First-principles data

[r2SCAN+rVV10] LiAlGe2As4 in I-4: rigidity modulus = 34 GPa, Young's modulus E = 85 GPa
[DFT-PBEsol] ScHf2N3 in Immm, #71: net magnetic moment μ = 0.00 μB/atom